DFT results

Q: What does GGA-PBEsol give for Ca2NiZn7 in C222, no. 21 (remark: doubtful)?
A: The density of states within about 0.4 eV of the Fermi level is 0.450 states/eV per atom.